First-principles data

MoNiAs2 (P63/mmc, No. 194) by r²SCAN -> interband ε2 (0.5 eV) 40, interband ε2 (0.75 eV) 34, interband ε2 (1 eV) 23, interband ε2 (1.25 eV) 21, interband ε2 (1.5 eV) 19, interband ε2 (2 eV) 22
CaEu(CN2)Br2 (Cm, No. 8) by r²SCAN shifted to the HSE06 gap -> refractive index at 589 nm (at 22° from c) 1.81, refractive index at 589 nm (along b) 1.83, refractive index at 589 nm (at 15° from a) 2.05